DFT results

AlN [R3m] / r²SCAN / energy relative to the wurtzite structure: 15.00 meV/atom
zinc-blende ZnSe / optB88-vdW / energy relative to the wurtzite structure: -3.94 meV/atom
rock-salt GaN / PBEsol+D3(BJ) (remark: doubtful: it includes the strain energy of another functional's geometry) / energy relative to the wurtzite structure: 381.6 meV/atom
BeTe [P4_2/mnm] / HSE06 (remark: doubtful: it includes the strain energy of another functional's geometry) / energy relative to the wurtzite structure: 62.74 meV/atom
BeS [P-3m1] / MACE-MPA-0+D3(BJ) (machine-learned potential) / energy relative to the wurtzite structure: 110.0 meV/atom